{"compound": "N on O's site near the interface of SiO2 on the polar faces of GaN", "system": "1.3 Å into the amorphous SiO2 from interface 1, the Ga face, (0001), of GaN against SiO2, at a site bonded to 1 Ga + 1 Si", "method": "TASK", "remark": "one site in one model; shallow levels aren't counted; includes a wider rearrangement of the stack", "equilibrium charge state with E_F = E_VBM of GaN [e]": 3, "most stable defect charge when the Fermi energy is at the bottom of the GaN conduction band [e]": -1}